Calculated properties

surface reaction CCCH2CH2CHO_ads → CCCH2CH2CO_ads + H_ads on single-crystal Ir(100) | optB88-vdW//rev-vdW-DF2 (remark: the same calculation in rev-vdW-DF2 missed its lab check) | activation energy (E_a) relative to the adsorbed reactant state 0.02 eV